Calculated properties

crystal  symmetry  theory  volume [Å³/atom]
Nb2Sn3S10  C2/m, #12  PET-OMat-S+D3(BJ) (machine-learned potential)  21.7